Calculations on a single W adatom at a close-packed step of Pd(100) with GGA-PBEsol (remark: the same calculation in r2SCAN+rVV10 missed its lab check on barriers; the adatom is metastable, as it's lower once it enters or rearranges the surface) yield a diffusion barrier for hopping along the lower step edge of 1.161 eV.
With HSE, we obtain for interstitial Cu next to Mg substituting for Hf in monoclinic HfO2 (charge 0, spin 1/2, about C1 symmetry, nucleus: O with 1 Cu at 1.93 Å and 3 Hf at 2.12 to 2.19 Å, 1.93 Å from the atom with the most spin) a ¹⁷O HFC principal value A_ii (lowest in magnitude) of -15.8 MHz, an intermediate-magnitude principal value of the ¹⁷O hyperfine tensor of -16.0 MHz, a largest-magnitude principal value of the ¹⁷O hyperfine tensor of -59.4 MHz and a core contribution to the ¹⁷O Fermi contact term of 11.4 MHz.
Calculations on an ordered monolayer of the amine C8H19N (R-NH2 → RNH2*, R = octyl) on clean RuAl(110) surface (5.32 molecules/nm², 2 per cell) with optB88-vdW on rev-vdW-DF2 geometries (remark: this kind of calculation missed its lab check; r2SCAN+rVV10's magnetism here may be an artefact; such changes were mostly too negative; noisy by about 0.05 eV; its size may be too small, as electrons may leak into the layer) yield a Φ_coated − Φ_uncoated of -3.15 eV.
With r2SCAN+rVV10 + harmonic transition-state theory on rescaled r2SCAN geometries and vibrations, we obtain for N migration by the interstitial mechanism in Ta2AlC [P63/mmc] (in the fastest direction, within the (001) plane, under 1 bar of N2, as if the solution stayed dilute and no compound formed) (remark: not checked against measurements; one saddle of the network is mostly a move of host atoms, with an assumed prefactor; beyond the dilute limit, so only a formal value) a common logarithm of the permeability coefficient in atoms per metre per second at 100 °C of 3.5, a common logarithm of the permeability coefficient in atoms per metre per second at 400 °C of 9.9 and a common logarithm of the permeability coefficient in atoms per metre per second at 800 °C of 12.9.
With harmonic transition-state theory on r2SCAN+rVV10//rev-vdW-DF2, we obtain for the reaction SiICH3* → SiCH3* + I* on Si-terminated Mo5Si3(110) (remark: the same calculation in rev-vdW-DF2 missed its lab check on barriers) a log10 k_f(200 °C) in s⁻¹ of 9.6, a log10 k_f(300 °C) in s⁻¹ of 10.1, a log10 k_f(400 °C) in s⁻¹ of 10.4 and a log10 of the backward rate constant in site⁻¹ s⁻¹ at 300 °C and unit coverages of 3.3.
Calculations on HfS2 (P-3m1) with N on 5.56% of the S sites (1.7×10²¹ cm⁻³) (bulk layered crystal, periodic array of neutral dopants, at the undoped r2SCAN+rVV10 lattice, no spin-orbit coupling) with TASK on r2SCAN+rVV10 geometries (remark: the same calculation in HSE06 missed its lab check) yield an optical effective mass of holes m*_opt of 1.11 m0 and a bare plasma energy of 1.43 eV.
Calculations on interstitial H next to a S substitutional in cubic diamond (C) (global-minimum configuration found for each charge state) with HSE yield a lowest principal elastic dipole moment at charge -1 and E_F = E_v (positive sign: defect expands the lattice) of 13.7 eV, a middle principal elastic dipole moment at charge -1, Fermi level at VBM (sign convention: positive expands the crystal) of 22.2 eV and a largest eigenvalue of the defect force-dipole tensor at charge -1, with the Fermi level at the valence band edge (positive when the defect expands the lattice) of 63.1 eV.
With rev-vdW-DF2, we obtain for an ordered monolayer of the sulfonic acid C6H6O3S (R-SO3H → RSO3* + ½ H2, R = phenyl) on unmodified platinum (111) (4.28 molecules/nm², 2 per cell) (remark: this kind of calculation missed its lab check; such changes were mostly too negative; includes a rearrangement of the surface) a Φ_coated − Φ_uncoated of -2.85 eV.
Calculations on La substituting for Al next to Ge substituting for Al in alpha-Al2O3 (charge 0, spin 1/2, about C1 symmetry, nucleus: O with 3 Al at 1.84 to 1.98 Å, 1 Ge at 2.15 Å and 1 La at 2.82 Å, 2.15 Å from the atom with the most spin) with DD-PBE0 on HSE06 geometries (remark: this charge is never the stable one) yield an isotropic hyperfine parameter a for ¹⁷O of -147 MHz, an axial component of the ¹⁷O hyperfine tensor, (A∥ − A_iso)/2 of -22.5 MHz, an oxygen-17 quadrupole coupling constant (QCC) of 1.83 MHz and an atomic spin population (Voronoi partitioning) of 0.139 electrons.
Calculations on Co1 Sn1 [No. 191] (CoSn-type, (0001)[-12-10] shear, other stress components relaxed) with r²SCAN (remark: this method missed its lab check; run without spin, though a magnetic state lies lower at the highest stress) yield an ideal shear strength τ_max (first peak of true stress vs. strain) of 12.6 GPa and a theoretical strength as a fraction of the shear modulus (τ_th/μ) of 0.157.
With r2SCAN+rVV10, we obtain for the etch step (*Ge)GeBr3 + HCl(g) → *GeH + GeBr3Cl(g) (HCl breaking the last Ge-Ge back bond) on (111)-oriented germanium in which every top surface atom carries one H atom (simulation cell of 1.25 nm²) a Δμ_z per cell (TS − initial surface, z pointing out of the surface) of -0.16 e Å, a transition-state Hirshfeld charge of the reacting chlorine atom of -0.20 e, a transition-state Hirshfeld charge of the reacting hydrogen atom of -0.03 e and an outward dipole difference per cell, μ_final − μ_initial, between the surfaces after and before the step, with any gaseous product desorbed of 0.41 e Å.
Calculations on a regular Si atom (as a self-trapping site) near the interface of HfO2/SiO2 on Si(001) (2.5 Å into the amorphous SiO2 from interface 4, the lower (001) face of Si against SiO2, at a site bonded to 4 O, Fermi level at the VBM of Si) with r²SCAN (remark: one site in one model; not checked against measurements) yield an E_form in charge state q = 0, referenced to the as-built neutral configuration of 0.00 eV.